DFT results

- lithium lutetium rhodium antimonide (LiLuRhSb) (F4̄3m): BLYP energy of formation -0.8 eV/atom
- CdSnSSe (P6₃mc): r²SCAN+rVV10 energy of formation -0.4 eV/atom
- Ba3Li3CdAu4 (Cm): PET-MAD-S 1.6 (machine-learned potential) energy of formation -0.6 eV/atom
- NbZrGe₂O₈ (P4̄2m): MACE-MPA-0 (machine-learned potential) energy of formation -2.3 eV/atom
- cesium calcium cadmium sulfide (Cs₂CaCd₂S₄) (C2/m): DFT-r2SCAN energy of formation -1.4 eV/atom
- IBr₃ (P1̄): r²SCAN+D3(BJ) energy of formation -0.4 eV/atom
- Na₂AgAsS₄ (I4̄): DFT-r2SCAN energy of formation -0.7 eV/atom
- LuSb2O4Cl (P4/mmm): DFT-HSE06 energy of formation -2.1 eV/atom
- Ba-Ir-Ga compound BaIrGa₂ (Cmmm): BEEF-vdW (remark: doubtful: it includes the strain energy of another functional's geometry) energy of formation -0.4 eV/atom
- In₂Al₂As₃Sb (R3m): OFR2 (remark: doubtful: it includes the strain energy of another functional's geometry) energy of formation -0.3 eV/atom
- Ga4B2P5Sb (P3m1): rMS-RPBEl (remark: doubtful: it includes the strain energy of another functional's geometry) energy of formation -0.1 eV/atom
- Mg4CdHgBe2Se8 (Pm): DFT-PBEsol energy of formation -0.8 eV/atom
- La₂PdZnP₂O₂ (P4̄m2): DFT-HSE06 (remark: doubtful: it includes the strain energy of another functional's geometry) energy of formation -2.0 eV/atom
- BSeS (P1̄): PET-MAD-S 1.6+D3(BJ) (machine-learned potential) energy of formation -0.3 eV/atom
- Nb₃BC₃ (Imm2): DFT-PBEsol energy of formation -0.2 eV/atom
- Hf₈SiC₃ (R3̄m): r²SCAN+rVV10 energy of formation -0.6 eV/atom
- Cu₂Bi₂ZrO₄SeS (Cmcm): DFT-r2SCAN energy of formation -1.5 eV/atom
- lanthanum oxide (La₃O₈) (P6̄2m): DFT-PBEsol energy of formation -1.5 eV/atom
- SrB₂PtO₆ (R3̄): BEEF-vdW energy of formation -2.1 eV/atom
- Co-Pd-Pt-Ni compound Co₂PdPtNi₅ (P1̄), P-1 order with 0% unlike pairs: DFT-HSE06 (remark: doubtful: it includes the strain energy of another functional's geometry) energy of formation -0.2 eV/atom
- HgCu7 (Fm-3m): DFT-HSE06 (remark: doubtful: it includes the strain energy of another functional's geometry) energy of formation 0.1 eV/atom
- barium silver antimonide (BaAgSb) (P6̄m2): DFT-r2SCAN energy of formation -0.9 eV/atom
- magnesium tin hydride (MgSnH₆) (R3̄): DFT (LDA) (remark: doubtful: it includes the strain energy of another functional's geometry) energy of formation 0.1 eV/atom
- SrPdAs (P-6m2): SOGGA energy of formation -0.9 eV/atom